Calculated properties

## silver mercury gallium telluride AgHg$_2$GaTe$_4$ [I$\bar{4}$2m]
r2SCAN+rVV10 results
bulk modulus K: 46 GPa